First-principles data

## orthorhombic SiTeS (Ima2)
HSE06+D3 results
highest Γ-point phonon frequency of the simulation cell: 572.2 cm⁻¹

## rhombohedral Ba6MgZnO8 (R32)
r²SCAN+D4 results
highest Γ-point phonon frequency of the simulation cell: 653.2 cm⁻¹
enthalpy of mixing ΔH_mix from the R-3c end members Ba3ZnO4 and Ba3MgO4: 0.060 meV per atom

## monoclinic Li2ThGeSe3S (Pm)
HSE06 results
highest Γ-point phonon frequency of the simulation cell: 277.7 cm⁻¹

## monoclinic AgInGa4Te3SSe4 (Cm)
r2SCAN results
highest Γ-point phonon frequency of the simulation cell: 304.3 cm⁻¹
enthalpy of mixing ΔH_mix from the P-42m end members AgInGa4S4Se4 and AgInGa4Te4Se4: 3.86 meV per atom

## trigonal ZnBeAsH (P3m1)
PET-OMat-S (machine-learned potential) results
highest Γ-point phonon frequency of the simulation cell: 1569 cm⁻¹

## monoclinic CuAgBi2O4 (C2/m)
HSE06 results
highest Γ-point phonon frequency of the simulation cell: 645.1 cm⁻¹
enthalpy of mixing ΔH_mix from the C2/m end members CuBiO2 and AgBiO2: 0.537 meV per atom

## monoclinic PdPtTe2 (C2/m)
PET-MAD-S 1.6 (machine-learned potential) results
highest Γ-point phonon frequency of the simulation cell: 154.2 cm⁻¹
enthalpy of mixing ΔH_mix from the P63/mmc end members PdTe and PtTe: -22.10 meV per atom

## Ta4Cu2Ni (Cmmm)
SevenNet-l3i5 (machine-learned potential) results
highest Γ-point phonon frequency of the simulation cell: 310.0 cm⁻¹
enthalpy of mixing ΔH_mix from the P6/mmm end members Ta4Cu3 and Ta4Ni3: -3.519 meV per atom

## monoclinic In2Ga2AsP2Sb (P2)
r2SCAN results
highest Γ-point phonon frequency of the simulation cell: 312.3 cm⁻¹
enthalpy of mixing ΔH_mix from the Cmm2 end members In2Ga2P3Sb and In2Ga2As3Sb: 2.511 meV per atom

## rhombohedral SbScO3 (R3m)
HSE06 results
highest Γ-point phonon frequency of the simulation cell: 741.2 cm⁻¹

## orthorhombic CuGaSeTe (I212121)
PET-OMAD-S (machine-learned potential) results
highest Γ-point phonon frequency of the simulation cell: 217.8 cm⁻¹

## orthorhombic W2Ga (Fmmm)
PBEsol results
highest Γ-point phonon frequency of the simulation cell: 227.3 cm⁻¹

## orthorhombic In3Al2N5 (Imm2)
PBEsol results
highest Γ-point phonon frequency of the simulation cell: 700.8 cm⁻¹

## LiCuIn2Te4 (I-4)
PET-OMat-S (machine-learned potential) results
highest Γ-point phonon frequency of the simulation cell: 323.1 cm⁻¹
enthalpy of mixing ΔH_mix from the I-42d end members CuInTe2 and LiInTe2: 4.495 meV per atom

## tetragonal MgCd3S4 (I-42m)
PET-MAD-S 1.6 (machine-learned potential) results
highest Γ-point phonon frequency of the simulation cell: 341.4 cm⁻¹

## Cd2SnGeBr8 (P-1)
LDA results
highest Γ-point phonon frequency of the simulation cell: 180.9 cm⁻¹

## Zr2GaN (Cm)
PET-OMAD-S (machine-learned potential) results
highest Γ-point phonon frequency of the simulation cell: 529.1 cm⁻¹

## cubic NaZrRhSn (F-43m)
HISS results
highest Γ-point phonon frequency of the simulation cell: 304.1 cm⁻¹

## tetragonal ScNi2Si2 (I4/mmm), using the EuNi2Si2 cell parameters
MACE-MPA-0 (machine-learned potential) results
highest Γ-point phonon frequency of the simulation cell: 338.9 cm⁻¹

## tetragonal KNaCd2As2 (P4mm)
r2SCAN results
highest Γ-point phonon frequency of the simulation cell: 179.5 cm⁻¹

## MgTe (Cm)
PBEsol results
highest Γ-point phonon frequency of the simulation cell: 275.1 cm⁻¹

## GaB3Sb4 (Pmm2)
SevenNet-l3i5 (machine-learned potential) results
highest Γ-point phonon frequency of the simulation cell: 494.3 cm⁻¹

## orthorhombic CaYbCo4Ge4 (Cmmm)
r2SCAN results
highest Γ-point phonon frequency of the simulation cell: 306.4 cm⁻¹
enthalpy of mixing ΔH_mix from the I4/mmm end members YbCo2Ge2 and CaCo2Ge2: 1.067 meV per atom

## orthorhombic InAsO4 (Cmmm)
PBEsol results
highest Γ-point phonon frequency of the simulation cell: 766.2 cm⁻¹

## triclinic SeS3 (P1)
r²SCAN+D3(BJ) results
highest Γ-point phonon frequency of the simulation cell: 530.1 cm⁻¹
alloy formation energy referenced to the C2221 phases of sulfur and selenium: 15.21 meV per atom

## triclinic Ca2SnGeCl8 (P-1)
r²SCAN+rVV10 results
highest Γ-point phonon frequency of the simulation cell: 270.8 cm⁻¹

## NaCaAs (F-43m)
PBEsol results
highest Γ-point phonon frequency of the simulation cell: 240.5 cm⁻¹

## orthorhombic MgGeZn2S4 (Pmm2)
HSE06 results
highest Γ-point phonon frequency of the simulation cell: 385.9 cm⁻¹

## monoclinic MgV2S5O (Cm)
r2SCAN results
highest Γ-point phonon frequency of the simulation cell: 597.9 cm⁻¹

## CdO (F-43m)
r2SCAN results
highest Γ-point phonon frequency of the simulation cell: 468.4 cm⁻¹

## monoclinic Ag4Au4Se3S (Cm)
PET-OMat-S+D3(BJ) (machine-learned potential) results
remark: doubtful: it relaxed to a cell whose proportions differ from the given one's by over 8%
highest Γ-point phonon frequency of the simulation cell: 297.2 cm⁻¹
enthalpy of mixing ΔH_mix from the P21/m end members AgAuS and AgAuSe: 4.393 meV per atom

## tetragonal Cs2CaZnAs2 (P-4m2)
PBEsol results
highest Γ-point phonon frequency of the simulation cell: 252.2 cm⁻¹